Computed values

| Crystal | Symmetry | Method | Heat of formation [eV/atom] |
|---|---|---|---|
| triclinic In7BiSb2Te6 | P1, triclinic | HSE06 hybrid DFT | -0.35 |